Formula & Symmetry & Functional & Lowest Γ-point phonon frequency excluding acoustic modes (imaginary reported as negative) [1/cm] \\
\hline
Sc2FeAg & P4/mmm & SevenNet-0 (machine-learned potential) & 79.26 \\